Computed values

Within r2SCAN+D3(BJ), the neutral tantalum vacancy in Al$_4$TaTi (space group I$\bar{4}$m2) (cell size N$_{atoms}$ = 24) is found to have a N(E) within ~0.4 eV of E$_F$ of 0.396 states/eV per atom.